{"formula": "nitrided SiO2 on the polar faces of 4H-SiC", "case": "C atom (bonded to 4 Si at 1.85 to 2.00 Å; 2.0 Å from the defect's centre; 1.3 Å into the 4H-SiC from the interface at the Si face (0001) of 4H-SiC) at a Si dangling bond (backed by three C) (charge -1; 0.5 Å into the 4H-SiC from the interface at the Si face (0001) of 4H-SiC) in a stack", "xc": "r2SCAN ΔSCF on HSE06 geometries", "remark": "atoms' shifts narrowly missed their lab check; one small model of the interface", "shift in the carbon 1s core-electron binding energy from its mean inside the pristine 4H-SiC [eV]": -0.73}
{"formula": "Ir(111) with a quarter monolayer of O adsorbed at fcc hollows in a (2×2) pattern", "case": "C atom (in C2H5; bonded to 2 H and C, and to Ir of the surface) of reacted ZnEt2 (split into C2H5Zn (on Ir) and C2H5 (on Ir)), 0.98 nm⁻² coverage", "xc": "RPBE ΔSCF on r2SCAN+rVV10 geometries", "remark": "not checked against measurements; other products may be lower", "core-level C 1s binding-energy shift (relative to C bonded to 2 H, C and Zn in gaseous ZnEt2, after adding the adsorbate-free surface's work function) [eV]": -1.14}
{"formula": "uncovered (110) face of tungsten", "case": "C atom (bonded to H and 2 C, and to W of the surface; C-C 1.43 to 1.47 Å, C-surface W 2.20 Å; one of 3 alike) of intact adsorbed benzene, 0.88 nm⁻² coverage", "xc": "r2SCAN ΔSCF on r2SCAN+rVV10 geometries", "remark": "not checked against measurements", "core-level C 1s binding-energy shift (relative to C bonded to H and 2 C in gaseous C6H6, after adding the adsorbate-free surface's work function) [eV]": -1.57, "initial-state part of the C 1s shift (relative to C bonded to H and 2 C in gaseous C6H6, after adding the adsorbate-free surface's work function) [eV]": 1.27, "final-state (screening) part of the C 1s shift (relative to C bonded to H and 2 C in gaseous C6H6, after adding the adsorbate-free surface's work function) [eV]": -2.84}
{"formula": "bare α-Al2O3(0001)", "case": "C atom (bonded to 3 H and C; C-C 1.48 Å) of intact adsorbed acetone, coverage 0.73 per nm²", "xc": "HSE06 ΔSCF on r2SCAN+rVV10 geometries", "remark": "not checked against measurements", "core-level C 1s binding-energy shift (relative to C bonded to 3 H and C in gaseous acetone) [eV]": -0.19}
{"formula": "α-cristobalite SiO2(101) slab with single (Q3) silanols at a coverage of 4.9 nm⁻²", "case": "C atom (in C4H13N2Zr; bonded to 3 H and N; C-N 1.44 Å) of the adsorbed product of the step O-Zr(NMe2)3* → O-ZrH(NMe2)2* + MeN=CH2 (earlier: Zr(NMe2)4 binds at O-H and loses NMe2 as HNMe2), 0.61 nm⁻² coverage", "xc": "r2SCAN ΔSCF on r2SCAN+rVV10 geometries", "remark": "not checked against measurements; the product may have lower forms", "C 1s core-level shift relative to C bonded to 3 H and N in gas-phase Zr(NMe2)4 [eV]": 0.46, "C 1s core-level shift in the initial-state approximation, referenced to C with 3 H and one N as bonded neighbors in gaseous Zr[N(CH3)2]4 [eV]": 0.98, "final-state (screening) part of the C 1s shift (relative to C bonded to 3 H and N in gaseous Zr(NMe2)4) [eV]": -0.52}
{"formula": "uncovered (110) face of molybdenum", "case": "C atom (in CH3O; bonded to 3 H and O) of reacted Si(nPr)(OMe)3 (split into C5H13O2Si (on Mo) and CH3O (on Mo)), 0.65 nm⁻² coverage", "xc": "RPBE ΔSCF on r2SCAN+rVV10 geometries", "remark": "not checked against measurements; other products may be lower", "core-level C 1s binding-energy shift (relative to C bonded to 3 H and O in gaseous Si(nPr)(OMe)3, after adding the adsorbate-free surface's work function) [eV]": -1.45}
{"formula": "bare Ru(0001)", "case": "C atom (bonded to 2 H, C and S) of intact adsorbed EtSH, coverage 0.99 per nm²", "xc": "PBEsol ΔSCF on r2SCAN+rVV10 geometries", "remark": "not checked against measurements; at best metastable, as a reacted form is lower", "core-level C 1s binding-energy shift (relative to C bonded to 2 H, C and S in gaseous EtSH, after adding the adsorbate-free surface's work function) [eV]": -1.43}
{"formula": "surface-hydroxylated m-HfO2(-111) (2.3 OH_t and 2.3 OH_br per nm²)", "case": "C atom (in C9H17HfN2O3; bonded to 3 H and N; one of 3 alike) of the adsorbed product of the step O-Hf(C5H5)(NMe2)2* + O3 → O-Hf(C5H5)(NMe2)(NMeCH2-OOOH)* (earlier: HfCp(NMe2)3 binds at O-H and loses NMe2 as HNMe2), 0.76 nm⁻² coverage", "xc": "HSE06 ΔSCF on r2SCAN+rVV10 geometries", "remark": "not checked against measurements; the product may have lower forms", "binding-energy shift of the C 1s photoelectron line from that of C with 3 H and one N as bonded neighbours in the gaseous HfCp(NMe2)3 precursor [eV]": -0.48}